Simulation summary

We ran PBE on Ge2CSe6 in C222 (at 1.5 GPa) and found that its d_max from C to its first coordination shell is 2.005 Å and its relative volume change is -4.546 %.

We ran PBEsol on Si9C in Imm2 and found that its d_max from C to its first coordination shell is 2.084 Å.

We ran PBEsol on W8SiCN6 in Fmm2 (-3% uniaxial strain along [100]) and found that its d_max from C to its first coordination shell is 2.405 Å and its average Poisson strain is 1.028 %.

We ran PBE on Ta7TiC8 in Pmmm and found that its d_max from C to its first coordination shell is 2.242 Å.

When Ge2CO6 in C2 (+1.6% biaxial strain in the (001) plane) is calculated with PBEsol, the d_max from C to its first coordination shell is 1.399 Å and the strain perpendicular to the (001) plane is -1.277 %.

We ran PBEsol on ZrTa2Mo3C6 in P2/m (+2.4% biaxial strain in the (001) plane) and found that its d_max from C to its first coordination shell is 2.300 Å and its strain perpendicular to the (001) plane is -1.890 %.

When Zr3CN2 in C2/m (+3% uniaxial strain along [100]) is calculated with PBE, the d_max from C to its first coordination shell is 2.363 Å and the average Poisson strain is -0.670 %.

When Ge3Si2C in Imm2 is calculated with LDA, the d_max from C to its first coordination shell is 1.874 Å.

We ran PBEsol on SnCO4 in Cc (-2% biaxial strain in the (001) plane) and found that its d_max from C to its first coordination shell is 1.419 Å and its strain perpendicular to the (001) plane is 1.292 %.

When HfTa4C5 in Immm (-1% uniaxial strain along [001]) is calculated with r2SCAN, the d_max from C to its first coordination shell is 2.267 Å and the average Poisson strain is 0.232 %.

We ran rev-vdW-DF2 on TaSi2C3 in Imm2 (+1% biaxial strain in the (001) plane) and found that its d_max from C to its first coordination shell is 1.819 Å and its strain perpendicular to the (001) plane is -0.578 %.

When Nb3CN2 in C2/m (+2.4% uniaxial strain along [001]) is calculated with r2SCAN, the d_max from C to its first coordination shell is 2.207 Å and the average Poisson strain is -0.710 %.

We ran PBEsol on Ta3Nb3C2N4 in Cm (+2% biaxial strain in the (001) plane) and found that its d_max from C to its first coordination shell is 2.260 Å and its strain perpendicular to the (001) plane is -1.419 %.

We ran PBEsol on KLaC2O6 in Cm (+3% biaxial strain in the (001) plane) and found that its d_max from C to its first coordination shell is 1.322 Å and its strain perpendicular to the (001) plane is -2.573 %.

When CoAuC2Se2 in Pc (-0.5% biaxial strain in the (001) plane) is calculated with PBE, the d_max from C to its first coordination shell is 2.218 Å and the strain perpendicular to the (001) plane is 0.216 %.

We ran PBEsol on CO2 in Ima2 (+1% biaxial strain in the (010) plane) and found that its d_max from C to its first coordination shell is 1.411 Å and its strain perpendicular to the (010) plane is -1.266 %.

When Si2CN4 in Aea2 is calculated with PBE, the d_max from C to its first coordination shell is 1.211 Å.

When Si8C7Ge in Pm (+0.75% uniaxial strain along [001]) is calculated with PBE, the d_max from C to its first coordination shell is 2.002 Å and the average Poisson strain is -0.146 %.

We ran PBE on SiGeC14 in Imm2 (+1.5% biaxial strain in the (001) plane) and found that its d_max from C to its first coordination shell is 1.812 Å and its strain perpendicular to the (001) plane is -0.525 %.

When Ti8CN3 in P2/m (+4.5% uniaxial strain along [010]) is calculated with r2SCAN, the d_max from C to its first coordination shell is 2.138 Å and the average Poisson strain is -0.926 %.

We ran PBE on CrTiCN in Cm (+2.4% uniaxial strain along [010]) and found that its d_max from C to its first coordination shell is 2.148 Å and its average Poisson strain is -0.517 %.

When natrite (Na2CO3) (+1% biaxial strain in the (010) plane) is calculated with PBE, the d_max from C to its first coordination shell is 1.303 Å and the strain perpendicular to the (010) plane is -0.525 %.

We ran PBEsol on Ge9C in Cm (+3% biaxial strain in the (010) plane) and found that its d_max from C to its first coordination shell is 2.199 Å and its strain perpendicular to the (010) plane is -1.371 %.

When K2BiCPO7 in P21/m (+1.5% uniaxial strain along [100]) is calculated with PBEsol, the d_max from C to its first coordination shell is 1.325 Å and the average Poisson strain is -0.444 %.